First-principles data

(0001)-oriented alpha-quartz SiO2 substrate with 9.7 geminal surface hydroxyls per nm², ordered monolayer of the silanetriol C8H20O3Si (O-H* + R-Si(OH)3 → O-Si(OH)2R* + H2O, R = octyl), 4.87 molecules per nm², 1 per cell by r²SCAN+rVV10 on rev-vdW-DF2 geometries (remark: this kind of calculation missed its lab check; such changes were mostly too negative; the silanes aren't cross-linked) => change in work function on coating (the step in the vacuum level, with no band bending) -0.96 eV
gas-phase ion-pair formation e⁻ + Si(OH)(OtBu) → Si(OtBu)⁺ + OH⁻ + e⁻ by r²SCAN-D4//ωB97X-D3(BJ) (remark: not checked against measurements) => thermochemical threshold energy at 0 K 9.51 eV
the gas-phase ion-pair formation e⁻ + GeF(NH2)2 → Ge(NH2)2⁺ + F⁻ + e⁻ by CCSD(T)//ωB97X-D3(BJ) (remark: not checked against measurements) => thermochemical threshold energy at 0 K 8.65 eV
Σ5 (001) twist grain boundary in fcc Rh by GGA-PBEsol (remark: the same calculation in r2SCAN missed its lab check) => grain boundary energy 1.341 J/m²